DFT results

Task: estimate the an independent-particle absorption spectrum with spin-orbit coupling (PBE, with HSE06's shift) result for rhombohedral double perovskite Ba₂BiTaO₆ (gap: HSE06, wavelength: 589, thickness: 500).
Answer: SOC-corrected Abbe value 14.1